Computed values

When selenious anhydride (I4/m) is calculated with r2SCAN+rVV10, the magnetic moment is 0.0 μB per atom.